First-principles data

According to RPBE, the InNTi2 MAX phase(10-10) surface has a DFT-RPBE adsorption energy E_ads of H of -0.38 eV, an OH adsorption energy (RPBE) of -1.19 eV and an E_ads(H) − E_ads(OH) (RPBE) of 0.81 eV.
At the r2SCANh level, ordered Hf0.125Zr0.875OSe (R3) shows a ΔHf of -2.67 eV per atom.
At the r²SCAN level, As2Ge3P (C2/m) shows a volumetric mass density of 4.54 g/cc, a formation energy ΔEcp relative to the most competing phases of 5 meV/atom and a cohesive energy of the solid of 3.50 eV per atom.
At the r²SCAN level, B3 BeS shows a volumetric mass density of 2.36 g/cc, a formation energy ΔEcp relative to the most competing phases of -1222 meV/atom and a cohesive energy of the solid of 4.60 eV per atom. When it is measured, the density is 2.36 g/cm³ (ZnS type) and the cohesive energy is 824 kJ/mol (heats of formation).
According to r²SCAN, the AlGaTe3(20-1) surface (Cc) has a specific surface energy of 0.38 J m⁻².
According to HSE, Ge2In10O19 (Cmc21) has a ΔHf of -1.53 eV per atom.
According to r²SCAN, the point defect S_i in Co13Ir2 (P-1) (remark: with the framework broken) has an E_bind (single S interstitial) of -2.15 eV.
At the r²SCAN level, the Ge4Ti5(101) surface (Pnma) shows a work function φ of 4.20 eV.
At the r²SCAN level, Hf4NiSi (P4/mcc) shows an atomic volume of 18.2 Å³ per atom.
At the the study of a defect in DD-RSH-CAM (with r2SCAN+rVV10's lattice and size correction) level, the point defect Cu_i in ordered MgTe0.5Se0.5 (R3m) shows a depth of the defect donor level below the conduction band edge (DD-RSH-CAM functional) of 0.33 eV, an acceptor charge transition level (CTL) of the defect above EV in DD-RSH-CAM of 3.08 eV and a DD-RSH-CAM energy separation between the deepest defect level and the nearer of the VBM and CBM of 0.33 eV.
At the HSE level, GeTe6Ti (C2/m) shows a calculated minimum direct band gap of 0.76 eV.
At the a fit to the RPA's screening (on r2SCAN's bands) level, Mg2Te3O8 (C2/c) shows a screening parameter μ of 1.32 Å⁻¹.
At the r²SCAN level, AlFe3Si2 (P6/mmm) shows a ΔHf of -0.21 eV per atom.
At the r2SCANh level, Ca8O48STe7Ti8 (P312) shows an atomic volume of 12.5 Å³ per atom.
At the r2SCAN+U level, the neutral point defect V_Mn in Cs2F4Mn (I4/mmm) shows a vacancy-induced change in total magnetic moment of 3 μ_B.
At the HSE level, AsCu3S2Se2 (C2) shows a ΔHf of -0.27 eV per atom.